Computed values

cubic SnSO in P213, no. 198
functional: LDA
ΔH_mix relative to SnO2 (Pa-3) and SnS2 (Pa-3): 73.57 meV atom⁻¹